DFT results

Task: estimate the r2SCAN molecular dynamics result for the recoil ejection of AlF from the surface of fluorinated α-Al2O3(1-102) with 8.2 singly coordinated and 8.2 bridging F per nm² (simulated at 0 K in a 1.22 nm² cell, one trajectory: AlF (3 Al-O and 2 Al-F bonds to the surface, Al 1.57 Å below the highest atom) kicked as a whole along the outward normal with 15.79 eV).
Answer: normal kinetic energy of AlF at 6.67 fs 14.72 eV, normal kinetic energy of AlF at 13.58 fs 12.59 eV, normal kinetic energy of AlF at 21.04 fs 10.29 eV, normal kinetic energy of AlF at 28.03 fs 8.50 eV, normal kinetic energy of AlF at 37.32 fs 6.64 eV and normal kinetic energy of AlF at 47.78 fs 5.35 eV

Task: estimate the RPBE on r2SCAN+rVV10 geometries result for Zr adatom on a free-standing 1H-MoTe2 monolayer with a V_Te2 column vacancy (top and bottom Te of the same column missing) (remark: not checked against measurements; a trap on the path costs more to leave; leaving the opening costs more).
Answer: through-sheet diffusion barrier from where the atom lands 0.91 eV

Task: estimate the r2SCAN+rVV10//rev-vdW-DF2 result for the reaction Rh(EtCp)(cod)* + O* → Rh(cyclo[C(CHCH3)CHCHCHCH])(cod)* + OH* on Rh(111) precovered with 7.6 O per nm² (1.57 nm² cell, cod: 1,5-cyclooctadiene) (remark: the same calculation in rev-vdW-DF2 missed its lab check on clean surfaces' barriers; includes a transfer of charge that depends on the cell, and is probably overstated; the layer has a lower arrangement that the search missed; the search may have missed a lower arrangement of the layer; a lower minimum lies just before the saddle; the slab's lower magnetic state isn't used).
Answer: activation energy relative to the separately adsorbed reactants 0.74 eV

Task: estimate the transition-state theory on PBEsol with r2SCAN+rVV10's prefactor result for a single Mn adatom on Al(110) (remark: the same calculation in r2SCAN+rVV10 missed its lab check on barriers; the adatom is metastable, as it's lower once it enters or rearranges the surface; the prefactor is assumed, and may be tenfold off).
Answer: exchange frequency per pathway with a surface atom at 25 °C 1.2e+07 s⁻¹, exchange frequency per pathway with a surface atom at 100 °C 1.5e+08 s⁻¹, exchange frequency per pathway with a surface atom at 250 °C 2.8e+09 s⁻¹ and exchange frequency per pathway with a surface atom at 400 °C 1.4e+10 s⁻¹

Task: estimate the RPBE//rev-vdW-DF2 result for the loss of one Cl atom from adsorbed IrCl(CO)3 to the Ir(111) surface, leaving Ir(CO)3* and Cl*, at a C2H5 precoverage of 3.9 per nm² (surface cell area 1.03 nm²) (remark: the saddle has no imaginary mode on a rigid slab).
Answer: E_a,app (from the gas-phase reactant) 0.35 eV and transition-state energy relative to that on the clean surface, both referenced to the gas phase 1.79 eV

Task: estimate the DD-PBE0 on HSE06 geometries result for the (P_Ge–P_Si) defect complex in zinc-blende Si0.5Ge0.5 (an ordered alloy, charge +1, spin 1/2, about C3v symmetry, nucleus: Ge with 1 P at 2.38 Å and 3 Si at 2.39 to 2.41 Å, 2.38 Å from the atom with the most spin, mean of 3 alike).
Answer: Voronoi spin population of the atom 0.025 electrons

Task: estimate the HSE result for the (La_Hf–W_Hf) defect complex in monoclinic hafnium oxide (P21/c) (ground-state configuration in each charge state) (remark: not checked against measurements).
Answer: charge-state transition level (0/1-) referenced to the VBM 3.73 eV, pressure coefficient of the (0/-1) transition level relative to the valence band maximum 19 meV/GPa and pressure coefficient of the energy separation from the (0/-1) level up to the CBM -19 meV/GPa

Q: What does harmonic transition-state theory on RPBE//rev-vdW-DF2 give for CoH(PF3)4* → CoH(PF3)3* + PF3* on CH3-precovered (5.1 nm⁻²) Co/Si-terminated CoSi(100) (surface cell area 1.56 nm²) (remark: only an estimate, as no saddle converged; may be too fast, as any rise to the separated fragments isn't counted)?
A: The common logarithm of the reaction probability per surface collision from the gas phase at 300 °C, layer blocking not included is -37.1.